Computed values

the TaI5 + AlH2 → TaI4 + AlH2I reaction with all species adsorbed on Al-terminated Al3Ta(110) was studied in harmonic transition-state theory on rev-vdW-DF2 (remark: this method missed its lab check on barriers; a lower minimum lies just before the saddle; further bonds break past the saddle), where its log10(kf/s⁻¹) at 200 °C, per site at unit coverages equals 12.4, its log10(kf/s⁻¹) at 300 °C, per site at unit coverages equals 12.4 and its log10(kf/s⁻¹) at 400 °C, per site at unit coverages equals 12.4.
gaseous Nb(NH2) (name: amidoniobium) was studied in binary-encounter-Bethe (BEB) theory on Hartree-Fock orbitals with an ωB97M-V threshold (remark: not checked against measurements; Hartree-Fock's electronic state may differ from DFT's), where its ionization rate constant Kiz for Maxwellian electrons at Te = 2 eV equals 1.6e-15 m³/s, its ionization rate constant Kiz for Maxwellian electrons at Te = 3 eV equals 7.1e-15 m³/s, its ionization rate constant Kiz for Maxwellian electrons at Te = 5 eV equals 2.8e-14 m³/s and its ionization rate constant Kiz for Maxwellian electrons at Te = 10 eV equals 9.4e-14 m³/s.
Within TASK, a V_O + NH complex near the a-SiO2/a-InGaZnO4 interface (distance from interface 1 into the amorphous InGaZnO4: 1.3 Å) (remark: one site in one model; one charge is only metastable; the glass itself may hold the carrier; the passivant doesn't stay bonded at the defect; includes a wider rearrangement of the stack; an unsure charge correction; the same calculation in HSE06 missed its lab check) is found to have a (+4/+3) charge transition level above the a-InGaZnO4 VBM of -0.52 eV.
the gas-phase reaction TiCp(OEt)3 → TiCp(OEt)2 + OEt was studied in PBE0-D3(BJ) (remark: not checked against measurements), where its bond strength as the dissociation enthalpy at T = 298 K equals 330.9 kJ/mol and its ΔS_rxn at 298 K and 1 bar equals 210 J/(mol K).
Within RPBE//r2SCAN+rVV10, the reaction N2(g) → N2* (addition to dangling bonds; one N atom bonds to each site) at two top atoms that surface each other across a trough (bare Si and bare C) on otherwise H-covered 4H-SiC(11-20) (in-plane supercell area 1.07 nm²) (remark: not checked against measurements) is found to have an energy of reaction, from isolated reactants to product of 0.08 eV.
the clean Ti-terminated TiN(111) surface with an adsorbed Ta_3 cluster (putative global minimum, unreacted with the surface) was studied in PBEsol (remark: the same calculation in r2SCAN+rVV10 missed its lab check; includes a change of the slab's own moment; the slab's magnetism may be an artefact), where its binding energy per atom relative to isolated adatoms (positive = bound) equals 1.06 eV, its energy per atom relative to the bulk metal equals 1.25 eV and its average binding energy per atom of the supported cluster, free-atom reference (positive = bound) equals 7.68 eV.
Within RPBE + a Boltzmann size-effect model, InRuSc2 [P4/mmm] (orientation-averaged, single crystal, diffuse surface scattering (p = 0)) (remark: not checked against measurements; its bulk resistivity comes from a calculation that missed its lab check) is found to have a resistivity of a 5 nm wide square wire at 295 K of 59.4 uOhm cm, a resistivity of a 10 nm wide square wire at 295 K of 37.1 uOhm cm, a resistivity of a 20 nm wide square wire at 295 K of 26.0 uOhm cm and a resistivity of a 50 nm wide square wire at 295 K of 19.5 uOhm cm.
Within harmonic transition-state theory on optB88-vdW//rev-vdW-DF2, MoOI(a) → MoI(a) + O(a) on the Mo(111) facet (remark: the same calculation in rev-vdW-DF2 missed its lab check on barriers) is found to have a log10(kf/s⁻¹) at 200 °C of 4.1, a log10(kf/s⁻¹) at 300 °C of 5.6, a log10(kf/s⁻¹) at 400 °C of 6.7 and a log₁₀(k_−1/s⁻¹), reverse step, per site with θ = 1 for each reacting adsorbate, T = 300 °C of 7.9.
Within r2SCAN, an In atom (neighbours O at 2.07, 2.16, 2.21 and 2.21 Å; nearest metal In at 3.08 Å; 1.99 Å from the defect) with the most spin in its sphere at an O vacancy (charge +1; the missing O was bonded to 3 In and 1 Ga; nearest metals In at 2.0 Å, In at 2.1 Å, In at 2.4 Å, Ga at 2.4 Å and Ga at 2.9 Å) in amorphous InGaZnO4 (remark: a learned potential made the glass; this form is never the stable one in HSE06) is found to have a s-channel spin population in the atom's projector augmented-wave sphere of 0.139 electrons, a spin-up minus spin-down p occupancy of the atom's PAW sphere of 0.092 electrons and a d component of the site-projected spin magnetisation (PAW sphere) of 0.005 electrons.
Within PBEsol, the band of the symmetric C-H stretch of CH3 bonded to O (2 modes per cell) at the reacting site after the step O-H* + Si(nPr)(OMe)3 → O-Si(nPr)(OMe)2* + MeOH on hydroxylated α-cristobalite SiO2(101) (single silanols, 4.9 OH/nm²) (1.6 nm² per periodic cell) (remark: the product may have lower forms) is found to have a mean internuclear distance r of the bonds taking part in the stretch of 1.104 angstrom.
gaseous GaCl(OH)2 was studied in PBE0-D3(BJ), where its dipole moment of the molecule, μ equals 1.11 D, its E_HOMO equals -9.32 eV, its computed ε_LUMO − ε_HOMO equals 7.80 eV, its zero-point energy (ZPE) equals 75.7 kJ/mol, its S°_298 equals 324 J/(mol K) and its harmonic vibrational frequency of the most intense IR band equals 365 cm⁻¹.
Within PBE0-D3(BJ)//ωB97X-D3(BJ), WF2Cl⁻ formation by electron attachment to gas-phase WF2Cl2 with loss of a neutral chlorine atom (remark: not checked against measurements) is found to have a 0 K thermochemical threshold energy of 2.55 eV.
Within B3LYP-D4/C-PCM, the fourth transition state in the aqueous cleavage of the Si-N bond of SiF3-NHSiH3 (a cluster model of silicon nitride) by acetic acid (3 further explicit waters, etchant at 1 mol/L, associative path; at this point: Si-O forms) is found to have a Si–N distance to the leaving group of 1.927 angstrom, an imag. freq. (abs. value) of 73 cm⁻¹, a Si-O distance (forming bond) of 2.454 angstrom and a ∠(forming bond, bond to LG) of 82 deg.
gaseous RhO (name: rhodium monoxide) was studied in ωB97X-D3(BJ), where its Hirshfeld atomic charge of Rh equals 0.33 e, its Hirshfeld atomic charge of O equals -0.33 e, its Hirshfeld atomic spin population of rhodium equals 2.07 and its Hirshfeld atomic spin population of oxygen equals 0.93.
loss of neutral NO from Fe(CO)(NO)⁻ to form Fe(CO)⁻ in the gas phase was studied in ωB97M-V//ωB97X-D3(BJ) (remark: not checked against measurements; spin-contaminated), where its 0 K dissociation energy equals 2.55 eV.
the gas-phase dissociative electron attachment e⁻ + HfCp2(OH)2 → HfCp(OH)2⁻ + Cp was studied in ωB97M-V//ωB97X-D3(BJ) (remark: not checked against measurements), where its 0 K thermochemical threshold energy equals 3.68 eV.
the gas-phase Zn(C2H5)2···Al(CH3)3 adduct formed prior to ligand exchange to Zn(C2H5)(CH3) and Al(C2H5)(CH3)2 (spin-zero state) was studied in ωB97X-D3(BJ), where its Al–C distance (bond formed in the reaction) equals 2.29 angstrom and its aluminum-carbon bond order from Mayer analysis for the bond that the reaction forms equals 0.32.
MoCl5 adsorbed on a full inhibitor layer of (dimethylamino)trimethylsilane (bound by SiMe3(NMe2) → SiC3H9* + C2H6N*; 1.3 per nm²) on bare C54-TiSi2(001) (1.57 nm² cell) was studied in r2SCAN+rVV10 (remark: not checked against measurements; includes a rearrangement of the surface; the slab has a lower form), where its energy change on adsorption of the intact molecule (negative if bound) equals -6.83 eV.
Within PBEsol + Boltzmann transport with a constant mean free path, cubic Laves phase Ni2La (r2SCAN lattice parameters and atomic positions) (remark: the same calculation in r2SCAN missed its lab check) is found to have an apparent carrier concentration from the magnitude of the mean Hall coefficient at 295 K of 2.11 ×10²² cm⁻³ and a Hall mobility per nm of mean free path at 295 K of 1.86 cm2/V·s.
the reaction TaH2(Cp)* → TaH(Cp)* + H* on Si-terminated TaSi2(10-12) was studied in harmonic transition-state theory on RPBE//rev-vdW-DF2, where its log₁₀(k_−1/s⁻¹), reverse step, per site with θ = 1 for each reacting adsorbate, T = 300 °C equals 9.7.
Within PBEsol, the band of the in-plane vibration of H bonded to three Ru (the higher in wavenumber of 2 such; one mode per cell) at the reacting site before the step NMe2* + H* → HNMe2 (earlier: HNMe2 dissociates at a bond to H) on bare Ru(0001) (1.0 nm² cell) (remark: not checked against measurements) is found to have an integrated IR absorption intensity per cell, polarised along the surface normal of 0.1 km/mol.
Within r2SCAN, polar orthorhombic HfO2 with Ti substituting for 6.25% of the cations ((111) thin film under +1% biaxial strain, one quasirandom Hf30Ti2O64 supercell) (remark: not checked against measurements) is found to have an a-axis lattice constant of 5.277 angstrom, a lattice constant b of 5.027 angstrom and a lattice parameter c of 5.058 angstrom.
wz-AlN:Be,Sn with 8.33% Be and 8.33% Sn as percentages of all cation sites (σ = 0, single SQS configuration, Al40Be4Sn4N48) was studied in HSE06, where its static k value perpendicular to the c-axis at fixed strain equals 8.51 and its static relative permittivity εr along c at constant strain equals 10.23.
the Σ21 (111) twist grain boundary in diamond-cubic C was studied in HSE06 (remark: not checked against measurements; the cut leaves faces that lie above the crystal's plain ones), where its work of separation equals 7.95 J m-2.